HSE06@PBE predicts that a free-standing 2D crystal of lead zirconium bromide PbZrBr₆ (P312, No. 149) (2 layers thick) has a computed minimum vertical band gap of 3.971 eV.

When bulk As2Se3 (phase not stated) is measured, the smallest direct gap is 2.2 eV (single crystal, optical absorption and photoconduction). PBE+D3(BJ) predicts that a free-standing 2D crystal of diarsenic triselenide (C2/m, No. 12) (2 layers thick) has a computed minimum vertical band gap of 0.801 eV.